DFT results

RbTlHgS$_2$ (#13) was studied in DFT (LDA), where its calculated band gap equals 1.37 eV.
Within DFT-PBEsol, Hf$_2$Ta$_3$Rh (#166) is found to have a calculated band gap of 0.00 eV.